First-principles data

| formula | symmetry | method | total magnetic moment per atom [Bohr magnetons per atom] |
|---|---|---|---|
| CuTaF₈ | C2/m, monoclinic | r2SCAN+rVV10 | 0.0 |
| AgInSb₂ | P4₂/mmc, tetragonal | r2SCAN meta-GGA | 0.0 |